{"formula": "ScPt on 4H-SiC(0001)", "xc": "r2SCAN with HSE06 band edges", "remark": "this method failed its lab check", "n-type Schottky barrier [eV]": 1.32, "p-type Schottky barrier [eV]": 1.82}
{"formula": "Ti2Pd in contact with ZnO(10-10)", "xc": "r2SCAN with HSE06 band edges", "remark": "this method failed its lab check", "n-type Schottky barrier [eV]": -0.19, "p-type Schottky barrier [eV]": 2.69}
{"formula": "P4/mmm MnPt(101) on top of Pna21 BeSiN2(100)", "xc": "r2SCAN+rVV10 with HSE06 band edges", "remark": "this method failed a lab check: a barrier's change between two metals on one substrate", "n-type Schottky barrier [eV]": 3.93, "p-type Schottky barrier [eV]": 2.57}
{"formula": "Pt2Si in contact with AlGaSb2(001)", "xc": "r2SCAN with HSE06 band edges", "remark": "this method failed a lab check: a barrier's change between two contacts on one III–V crystal; this method failed a lab check: a barrier's change between two nitrides or other such compounds on Si or Ge", "n-type Schottky barrier [eV]": 0.42, "p-type Schottky barrier [eV]": 0.43}
{"formula": "Mo3Ge in contact with Ga2AsSb(001)", "xc": "r2SCAN with HSE06 band edges", "remark": "this method failed its lab check", "n-type Schottky barrier [eV]": 0.10, "p-type Schottky barrier [eV]": 0.31}
{"formula": "LaSn3 in contact with ZnO(000-1)", "xc": "r2SCAN with HSE06 band edges", "remark": "this method failed its lab check", "n-type Schottky barrier [eV]": -0.01, "p-type Schottky barrier [eV]": 2.51}
{"formula": "ErS in contact with 4H-SiC(0001)", "xc": "r2SCAN with HSE06 band edges", "remark": "this method failed its lab check; 4f levels left out", "n-type Schottky barrier [eV]": 1.46, "p-type Schottky barrier [eV]": 1.68}
{"formula": "P6/mmm AlB2(10-12) on top of I-42d MgGeAs2(101)", "xc": "r2SCAN+rVV10 with HSE06 band edges", "remark": "this method failed a lab check: a barrier's change between two metals on one substrate", "n-type Schottky barrier [eV]": 0.74, "p-type Schottky barrier [eV]": 0.77}
{"formula": "Y2C on β-Ga2O3(100)", "xc": "r2SCAN with HSE06 band edges", "remark": "this method failed its lab check", "n-type Schottky barrier [eV]": 0.07, "p-type Schottky barrier [eV]": 4.11}
{"formula": "monolayer InSe in contact with Nb(110)", "xc": "r2SCAN+rVV10 with HSE06 band edges", "remark": "the sheet didn't stay whole; this method failed a lab check: a barrier's change between two contacts, against spectra", "n-type Schottky barrier [eV]": 0.955, "p-type Schottky barrier [eV]": 1.457}
{"formula": "TiSi in contact with ZnSe(001)", "xc": "r2SCAN with HSE06 band edges", "remark": "this method failed a lab check: a barrier's change between two contacts on one III–V crystal; this method failed a lab check: a barrier's change between two nitrides or other such compounds on Si or Ge", "n-type Schottky barrier [eV]": 0.49, "p-type Schottky barrier [eV]": 1.80}
{"formula": "Fm-3m YSb(100) on top of P-4m2 InGaSb2(001) [zincblende (100)]", "xc": "r2SCAN+rVV10 with HSE06 band edges", "remark": "this method failed a lab check: a barrier's change between two metals on one substrate", "n-type Schottky barrier [eV]": 0.32, "p-type Schottky barrier [eV]": -0.20}
{"formula": "Ga in place of Si at the interface of PtSi(110) on Si(111)", "case": "1.3×10¹⁴ per cm²", "xc": "r2SCAN meta-GGA", "remark": "an idealized interface; this method failed its lab check", "electron Schottky barrier height [eV]": 0.46, "hole Schottky barrier height [eV]": 0.31}
{"formula": "hydrogen on an interstitial interface site of a NiSi(100) film on Si(111)", "case": "1.3×10¹⁴/cm²", "xc": "HSE06 hybrid DFT", "remark": "an idealized interface; the same calculation in r2SCAN failed its lab check", "electron Schottky barrier height [eV]": 0.46, "hole Schottky barrier height [eV]": 0.69}
{"formula": "I4/mcm CuAl2(110) on I4/mmm Rb2HgO2(001)", "xc": "r2SCAN+rVV10 with HSE06 band edges", "remark": "this method failed a lab check: a barrier's change between two metals on one substrate", "n-type Schottky barrier [eV]": 0.22, "p-type Schottky barrier [eV]": 3.17}
{"formula": "C54-TiSi2(111)/Si(001) interface with N substituted for Si", "case": "1.12×10¹⁴/cm²", "xc": "r2SCAN meta-GGA", "remark": "another sort of site lies lower; an idealized interface; this method failed its lab check", "electron Schottky barrier height [eV]": 0.42, "hole Schottky barrier height [eV]": 0.36}
{"formula": "P4/mmm SrNb4O6(001) on top of Fd-3m ZnGa2O4(100)", "xc": "r2SCAN+rVV10 with HSE06 band edges", "remark": "this method failed a lab check: a barrier's change between two metals on one substrate", "n-type Schottky barrier [eV]": 1.42, "p-type Schottky barrier [eV]": 3.00}
{"formula": "ScZn on AlGaN2(10-10)", "xc": "r2SCAN with HSE06 band edges", "remark": "this method failed its lab check", "n-type Schottky barrier [eV]": 1.38, "p-type Schottky barrier [eV]": 2.80}
{"formula": "CuAl in contact with ZnO(10-10)", "xc": "r2SCAN with HSE06 band edges", "remark": "this method failed its lab check", "n-type Schottky barrier [eV]": -0.39, "p-type Schottky barrier [eV]": 2.89}
{"formula": "Ti5Ge3 in contact with c-BN(001)", "xc": "r2SCAN with HSE06 band edges", "remark": "this method failed its lab check", "n-type Schottky barrier [eV]": 3.29, "p-type Schottky barrier [eV]": 2.50}
{"formula": "H interstitial at the Au(001)/InP(001) interface", "case": "1.43×10¹⁴/cm²", "xc": "r2SCAN meta-GGA", "remark": "an idealized interface; this method failed its lab check on Si and Ge", "electron Schottky barrier height [eV]": 0.29, "hole Schottky barrier height [eV]": 0.74}
{"formula": "P4/nmm ZrS(001) on top of R-3m BaTiF6(10-10)", "xc": "r2SCAN+rVV10 with HSE06 band edges", "remark": "this method failed a lab check: a barrier's change between two metals on one substrate", "n-type Schottky barrier [eV]": 0.56, "p-type Schottky barrier [eV]": 6.07}
{"formula": "Fm-3m PtSn2(111) on top of Cmc21 Ca3Ti2O7(100)", "xc": "r2SCAN+rVV10 with HSE06 band edges", "remark": "this method failed a lab check: a barrier's change between two metals on one substrate", "n-type Schottky barrier [eV]": 0.52, "p-type Schottky barrier [eV]": 3.52}
{"formula": "C2/m NbSb2(20-1) on P-1 HfZrO4(001) [baddeleyite (001)]", "xc": "r2SCAN+rVV10 with HSE06 band edges", "remark": "this method failed a lab check: a barrier's change between two metals on one substrate", "n-type Schottky barrier [eV]": 1.60, "p-type Schottky barrier [eV]": 3.77}